First-principles data

When $\mathrm{Al_{Si}}$ in alpha-quartz silicon(IV) oxide (charge 0, spin 1/2, about C1 symmetry, nucleus: O with 1 Si at 1.59 Å and 1 Al at 1.69 Å, 2.76 Å from the atom with the most spin) is calculated with r2SCAN on HSE06 geometries (remark: HSE06, which gave the structure, may spread the hole too far), the ¹⁷O C$_{Q}$ is -2.95 MHz and the spin density integrated over the atom's Voronoi cell is 0.084 electrons. We ran HSE06 on r2SCAN geometries on a Ga atom (neighbours O at 1.80, 1.81 and 1.90 Å; nearest metal Ga at 2.83 Å; 1.53 Å from the defect) with the most spin in its sphere at an O vacancy (charge +1; the missing O was bonded to 1 In and 2 Ga; nearest metals Ga at 1.5 Å, Ga at 1.7 Å, In at 2.4 Å, In at 3.4 Å and In at 3.7 Å) in amorphous InGaZnO4 (cooled at 270 K/ps) (remark: not checked against measurements; a learned potential made the glass; this method's Ga and In couplings were 30 to 70% too small in two measured radicals; the isotropic part lacks core polarization; this form is never the stable one in HSE06) and found that its ⁶⁹Ga Fermi-contact hyperfine constant is 1282 MHz, its ⁶⁹Ga principal hyperfine coupling (smallest in magnitude) is 1220 MHz, its principal value of A(⁶⁹Ga) with the second-largest magnitude is 1225 MHz and its largest-magnitude principal value of the ⁶⁹Ga hyperfine tensor is 1402 MHz.